Simulation summary

| compound | symmetry | case | method | remark | transition level above the bulk valence band (+1/0, at the core) [eV] | transition level above the bulk valence band (0/-1, at the core) [eV] | transition level above the bulk valence band (+1/0, in the bulk) [eV] | transition level above the bulk valence band (0/-1, in the bulk) [eV] |
|---|---|---|---|---|---|---|---|---|
| silicon carbide (SiC) | P63mc | N dopant on the Si sublattice at the C core of the 90° Shockley partial on the basal plane, 4H polytype, Burgers vector 1/3⟨1-100⟩, line along ⟨11-20⟩, glide plane (0001), core structure: glide set, with the double-period reconstruction, one defect per 12.3 Å of line | DFT (r2SCAN) | not checked against measurements | 1.10 | 1.77 | 1.33 | 1.83 |